DFT results

Formula & Case & Method & Remark & Result \\
\hline
adsorbate-free Ti(0001) & surface Ti atom (bonded to H and 9 Ti; level with the adsorbate-free surface's top heavy atom; one of 2 alike) beside the adsorbed product of the step N2H4 → NHNH2* + H* (N2H4 dissociates at a bond to H), coverage 0.84 per nm² & PBEsol ΔSCF on r2SCAN+rVV10 geometries & its lab check passed, but had no case like this; the product may have lower forms & E$_{B}$(Ti 2p3/2) (E$_{F}$ = 0, calibrated to one experimental line) 453.72 eV; Ti 2p3/2 chemical shift referenced to the substrate's own Ti 2p3/2 line -0.01 eV \\
bare TiN(100) & surface Ti atom (bonded to 5 N, and to Cl of the adsorbate; 0.1 Å below the adsorbate-free surface's top heavy atom; one of 4 alike) beside the adsorbed product of the step Si2Cl6 → SiCl3* + SiCl3* (SiCl3 = trichlorosilyl), coverage 0.86 per nm² & PBEsol ΔSCF on r2SCAN+rVV10 geometries & its lab check passed, but had no case like this; its calibration, in a metal, may not carry over; the product may have lower forms & E$_{B}$(Ti 2p3/2) (E$_{F}$ = 0, calibrated to one experimental line) 454.93 eV \\
bare, unpassivated (001) surface of the C54 polymorph of TiSi$_{2}$ & surface Ti atom (bonded to 8 Si, and to N of the adsorbate; 0.1 Å above the adsorbate-free surface's top heavy atom; one of 2 alike) beside intact adsorbed Ti(NMe2)4, coverage 0.64 per nm² & r2SCAN ΔSCF on r2SCAN+rVV10 geometries & its lab check passed, but had no case like this; the thin slab distorts; the surface is metastable, as it has a lower form; partly dissociated, with a bond stretched by over 18%; its calibration, in a metal, may not carry over & E$_{B}$(Ti 2p3/2) (E$_{F}$ = 0, calibrated to one experimental line) 454.19 eV \\
hydroxylated anatase TiO2(001), with 4.7 terminal OH per nm² & surface Ti atom (bonded to 5 O, and to N of the adsorbate; 1.5 Å below the adsorbate-free surface's top heavy atom) beside intact adsorbed trimethyl(pyrrolidino)silane, coverage 0.78 per nm² & HSE06 ΔSCF on r2SCAN+rVV10 geometries & its lab check passed, but had no case like this; the real surface's full reconstruction is left out; its calibration, in a metal, may not carry over; at best metastable, as a reacted form is lower; less sure for a transition metal in a compound & BE(Ti 2p3/2) relative to E$_{vac}$ of the surface prior to adsorption (single-line experimental calibration) 463.59 eV \\